With DFT-HSE06, we obtain for FeSn2V3P6O24 (space group No. 1) a largest unsigned sphere-projected magnetic moment among iron sites of 4.01 μB, a largest unsigned sphere-projected magnetic moment among vanadium sites of 1.50 μB and a largest unsigned sphere-projected magnetic moment among oxygen sites of 0.11 μB. Calculations on CrAlO2Cl2 (space group No. 25) with DFT-HSE06 yield a largest unsigned sphere-projected magnetic moment among chromium sites of 2.44 μB. With DFT-HSE06, we obtain for Mn2PbTlCl8 (space group No. 147) a largest unsigned sphere-projected magnetic moment among manganese sites of 4.21 μB and a largest unsigned sphere-projected magnetic moment among lead sites of 0.15 μB. Calculations on Cr2DyNdO8 (space group No. 22) with DFT-HSE06 (remark: 4f moments left out) yield a largest unsigned sphere-projected magnetic moment among chromium sites of 0.79 μB. With DFT-HSE06, we obtain for Ir2ZnBa4O10 (space group No. 36) a largest unsigned sphere-projected magnetic moment among iridium sites of 0.84 μB and a largest unsigned sphere-projected magnetic moment among oxygen sites of 0.27 μB. Calculations on W2H3P4O16 (space group No. 1) with DFT-HSE06 yield a largest unsigned sphere-projected magnetic moment among tungsten sites of 0.91 μB. Calculations on WCrMg2O6 (space group No. 1) with DFT-HSE06 yield a largest unsigned sphere-projected magnetic moment among chromium sites of 2.48 μB and a largest unsigned sphere-projected magnetic moment among tungsten sites of 0.39 μB. With DFT-HSE06, we obtain for Sn2CuBa2F14 (space group No. 15) a largest unsigned sphere-projected magnetic moment among copper sites of 0.79 μB. With DFT-HSE06, we obtain for Rb2UBr4Cl2 (space group C2/m) a largest unsigned sphere-projected magnetic moment among uranium sites of 1.87 μB. Calculations on FeTlFr2F6 (space group No. 225) with DFT-HSE06 yield a largest unsigned sphere-projected magnetic moment among iron sites of 4.12 μB. With DFT-HSE06, we obtain for Ce2Ba3O5F2 (space group No. 139) a largest unsigned sphere-projected magnetic moment among cerium sites of 0.91 μB. With DFT-HSE06, we obtain for Fe4La2Ba6O15 (space group No. 9) a largest unsigned sphere-projected magnetic moment among iron sites of 3.89 μB and a largest unsigned sphere-projected magnetic moment among oxygen sites of 0.21 μB.